With HSE06, we obtain for Ga4Sb3As (space group P-43m) a channel electron scattering rate Γ_POP due to polar optical phonons of 3.6 per ps.